Simulation summary

Crystal, Symmetry, Case, Method, Result
Ni2Pd3, "R-3m, no. 166", -, r²SCAN, total magnetic moment per atom 0.00 μ_B/atom
CaFeGe, "P4/nmm, no. 129", "double counting: fixed, bands: r2scan, kelvin: 600", r2SCAN+DMFT at 600 K with a fixed double counting, "proportion of states on the magnetic ions at the poorer edge of the DMFT band gap, defined as 0 if the gap is absent or set by a broad band 0.00 %"
Ni2NbO5, "I4mm, no. 107", -, r2SCAN+U, ρ_calc 4.27 g cm⁻³; energy above the lowest-energy combination of other phases 249 meV/atom; D(E_F) 0.21 per eV per atom
Ba3Fe2Sc2Ge2O5, "I4/mmm, no. 139", -, r²SCAN, cell volume per atom 17.8 Å3/atom
LiCuO2, "Fd-3m, no. 227", -, HSE06, maximum atomic magnetic moment μ_max 1.08 Bohr magnetons; magnetisation μ_0M 0.69 T; min(E_non-FM) − E_FM 25 meV per magnetic atom
MgW2O6, C2/c, -, r2SCAN+U, bulk elastic modulus 198 GPa
Sr6BiFe(BO3)6, "R-3, no. 148", (3-2-12) facet, r2SCAN+U, VBM depth below vacuum 5.32 eV
FeCo2Pd2Pt, "Amm2, no. 38", -, r²SCAN, ρ_calc 11.97 g cm⁻³; energy above the lowest-energy combination of other phases 64 meV/atom; cohesive energy 4.77 eV per atom; D(E_F) 0.56 per eV per atom